| formula | system | functional | remark | adsorption energy (S taken from gaseous H2S minus H2, negative if exothermic) [eV] |
|---|---|---|---|---|
| atomic S on the Si-terminated C54-TiSi2(111) surface | axes a < b < c, 1.5 S atoms/nm², most stable site | rev-vdW-DF2 | this method missed its lab check on pure metals; the clean surface is partly reconstructed | -1.41 |